With DFT-r2SCAN, we obtain for Cu3Sr4Zn in Pmm2 a Drude plasma frequency of 3.80 eV, a Fermi-surface rms average of vF of 5.23 ×10⁵ m/s, a ρ0 × λ of 19.3 ×10⁻¹⁶ Ω m², a plasma frequency along the direction where it is lowest of 2.89 eV, a largest principal plasma frequency of 4.62 eV and a figure of merit ρλ along the optimal transport axis of 14.2 ×10⁻¹⁶ Ω m².
With DFT-r2SCAN, we obtain for Cu2MnNa2S4 in C2/m a Drude plasma frequency of 1.54 eV, a Fermi-surface rms average of vF of 1.91 ×10⁵ m/s, a ρ0 × λ of 43.9 ×10⁻¹⁶ Ω m², a plasma frequency along the direction where it is lowest of 0.45 eV, a largest principal plasma frequency of 2.01 eV and a figure of merit ρλ along the optimal transport axis of 28.0 ×10⁻¹⁶ Ω m².
Calculations on V12FeGa3 in Pmmm with DFT-r2SCAN yield a Drude plasma frequency of 2.53 eV, a Fermi-surface rms average of vF of 1.75 ×10⁵ m/s, a ρ0 × λ of 15.0 ×10⁻¹⁶ Ω m², a plasma frequency along the direction where it is lowest of 2.34 eV, a largest principal plasma frequency of 2.84 eV and a figure of merit ρλ along the optimal transport axis of 12.3 ×10⁻¹⁶ Ω m².
Calculations on LaIr2Si2N in I4/mmm with DFT-r2SCAN yield a Drude plasma frequency of 4.15 eV, a Fermi-surface rms average of vF of 5.95 ×10⁵ m/s, a ρ0 × λ of 17.9 ×10⁻¹⁶ Ω m², a plasma frequency along the direction where it is lowest of 3.94 eV, a largest principal plasma frequency of 4.52 eV and a figure of merit ρλ along the optimal transport axis of 17.9 ×10⁻¹⁶ Ω m².
Calculations on Au8BiIn2 in P-1 with DFT-r2SCAN yield a Drude plasma frequency of 4.93 eV, a Fermi-surface rms average of vF of 8.12 ×10⁵ m/s, a ρ0 × λ of 17.9 ×10⁻¹⁶ Ω m², a plasma frequency along the direction where it is lowest of 4.17 eV, a largest principal plasma frequency of 5.62 eV and a figure of merit ρλ along the optimal transport axis of 14.8 ×10⁻¹⁶ Ω m².
Calculations on HfNb3Co8 in R3m with DFT-r2SCAN yield a Drude plasma frequency of 2.61 eV, a Fermi-surface rms average of vF of 2.23 ×10⁵ m/s, a ρ0 × λ of 17.4 ×10⁻¹⁶ Ω m², a plasma frequency along the direction where it is lowest of 2.35 eV, a largest principal plasma frequency of 2.72 eV and a figure of merit ρλ along the optimal transport axis of 16.1 ×10⁻¹⁶ Ω m².
Calculations on Ti2GaAl6 in C2/m with DFT-r2SCAN yield a Drude plasma frequency of 3.70 eV, a Fermi-surface rms average of vF of 4.92 ×10⁵ m/s, a ρ0 × λ of 18.8 ×10⁻¹⁶ Ω m², a plasma frequency along the direction where it is lowest of 2.64 eV, a largest principal plasma frequency of 4.60 eV and a figure of merit ρλ along the optimal transport axis of 12.5 ×10⁻¹⁶ Ω m².
With DFT-r2SCAN, we obtain for AlCo4Ga3 in P4/mmm a Drude plasma frequency of 4.32 eV, a Fermi-surface rms average of vF of 5.26 ×10⁵ m/s, a ρ0 × λ of 14.4 ×10⁻¹⁶ Ω m², a plasma frequency along the direction where it is lowest of 3.19 eV, a largest principal plasma frequency of 4.79 eV and a figure of merit ρλ along the optimal transport axis of 11.5 ×10⁻¹⁶ Ω m².
Calculations on BaPdSi2Zn in I-4m2 with DFT-r2SCAN yield a Drude plasma frequency of 4.90 eV, a Fermi-surface rms average of vF of 6.95 ×10⁵ m/s, a ρ0 × λ of 14.6 ×10⁻¹⁶ Ω m², a plasma frequency along the direction where it is lowest of 4.73 eV, a largest principal plasma frequency of 5.23 eV and a figure of merit ρλ along the optimal transport axis of 13.2 ×10⁻¹⁶ Ω m².
With DFT-r2SCAN, we obtain for AlAu2Sr in Pnma a Drude plasma frequency of 3.42 eV, a Fermi-surface rms average of vF of 5.80 ×10⁵ m/s, a ρ0 × λ of 26.1 ×10⁻¹⁶ Ω m², a plasma frequency along the direction where it is lowest of 2.37 eV, a largest principal plasma frequency of 4.37 eV and a figure of merit ρλ along the optimal transport axis of 17.1 ×10⁻¹⁶ Ω m².
With DFT-r2SCAN, we obtain for Co2In3La3 in P-62m a Drude plasma frequency of 2.07 eV, a Fermi-surface rms average of vF of 2.99 ×10⁵ m/s, a ρ0 × λ of 36.9 ×10⁻¹⁶ Ω m², a plasma frequency along the direction where it is lowest of 1.39 eV, a largest principal plasma frequency of 2.99 eV and a figure of merit ρλ along the optimal transport axis of 18.0 ×10⁻¹⁶ Ω m².
Calculations on NiCr3S6 in R-3 with DFT-r2SCAN yield a Drude plasma frequency of 1.99 eV, a Fermi-surface rms average of vF of 2.47 ×10⁵ m/s, a ρ0 × λ of 33.0 ×10⁻¹⁶ Ω m², a plasma frequency along the direction where it is lowest of 1.99 eV, a largest principal plasma frequency of 2.00 eV and a figure of merit ρλ along the optimal transport axis of 31.7 ×10⁻¹⁶ Ω m².
With DFT-r2SCAN, we obtain for Au3CaLa2 in P4/mmm a Drude plasma frequency of 4.76 eV, a Fermi-surface rms average of vF of 5.78 ×10⁵ m/s, a ρ0 × λ of 13.2 ×10⁻¹⁶ Ω m², a plasma frequency along the direction where it is lowest of 4.02 eV, a largest principal plasma frequency of 5.09 eV and a figure of merit ρλ along the optimal transport axis of 11.5 ×10⁻¹⁶ Ω m².
With DFT-r2SCAN, we obtain for PtAg in Pmmn a Drude plasma frequency of 7.09 eV, a Fermi-surface rms average of vF of 9.06 ×10⁵ m/s, a ρ0 × λ of 9.07 ×10⁻¹⁶ Ω m², a plasma frequency along the direction where it is lowest of 5.75 eV, a largest principal plasma frequency of 7.87 eV and a figure of merit ρλ along the optimal transport axis of 7.17 ×10⁻¹⁶ Ω m².
Calculations on IrNb6Ta in Cmmm with DFT-r2SCAN yield a Drude plasma frequency of 6.00 eV, a Fermi-surface rms average of vF of 5.73 ×10⁵ m/s, a ρ0 × λ of 8.46 ×10⁻¹⁶ Ω m², a plasma frequency along the direction where it is lowest of 5.27 eV, a largest principal plasma frequency of 6.80 eV and a figure of merit ρλ along the optimal transport axis of 6.82 ×10⁻¹⁶ Ω m².
Calculations on PtRhY2 in P4/mmm with DFT-r2SCAN yield a Drude plasma frequency of 5.82 eV, a Fermi-surface rms average of vF of 6.82 ×10⁵ m/s, a ρ0 × λ of 11.0 ×10⁻¹⁶ Ω m², a plasma frequency along the direction where it is lowest of 5.64 eV, a largest principal plasma frequency of 6.15 eV and a figure of merit ρλ along the optimal transport axis of 10.5 ×10⁻¹⁶ Ω m².